{"compound": "CsPmCdSe3", "space_group": "Cmcm", "method": "r²SCAN+rVV10", "atomic volume [Å³/atom]": 32.1}
{"compound": "UAu2Si2", "space_group": "I4/mmm", "method": "r2SCAN", "atomic volume [Å³/atom]": 18.7}
{"compound": "Mg4PdZn3", "space_group": "P4/mmm", "method": "r2SCAN", "DOS(EF) [per eV per atom]": 0.28}
{"compound": "SrIn4Ga", "space_group": "Cmcm", "method": "r2SCAN", "formation energy per atom [eV atom⁻¹]": -0.28}
{"compound": "YPt2Cu", "space_group": "P4/mmm", "method": "r2SCAN", "B0 [GPa]": 156}
{"compound": "EuMn7O12", "space_group": "Im-3", "system": "151Eu Mössbauer spectroscopy", "method": "r2SCAN", "δIS (Eu, rel. to EuF3) [mm/s]": -6.7}
{"compound": "La6PS5", "space_group": "C2/m", "method": "r²SCAN+rVV10", "elastic constant C11 [GPa]": 143, "elastic constant C12 [GPa]": 46.4, "elastic constant C13 [GPa]": 66.7, "elastic constant C22 [GPa]": 143, "elastic constant C23 [GPa]": 67.0, "elastic constant C33 [GPa]": 122}
{"compound": "Ti2Rh3Sn2", "space_group": "R3m", "method": "r2SCAN", "DOS(EF) [per eV per atom]": 0.76}
{"compound": "C34H32CoN6O6", "space_group": "P-1", "method": "r²SCAN+rVV10", "atomic volume [Å³/atom]": 9.2}
{"compound": "CaEuV2O8", "space_group": "I-4m2", "method": "r2SCAN", "magnetic polarization J [T]": 0.35, "spin polarization at EF [%]": 100}
{"compound": "Ca4Pd3Si", "space_group": "Pmm2", "method": "r2SCAN", "energy width ΔE of the hyperbolic window [eV]": 0.11, "mean imaginary part of the interband dielectric function from 800 to 2500 nm": 29}
{"compound": "Rh2S2IBr", "space_group": "Cm", "method": "r²SCAN+SOC", "spin-splitting energy ΔE (VB) [meV]": 200, "valence-band spin-splitting coefficient α [eV Å]": 1.4, "conduction-band spin splitting [meV]": 6, "CB spin-splitting coefficient α [eV Å]": 0.17}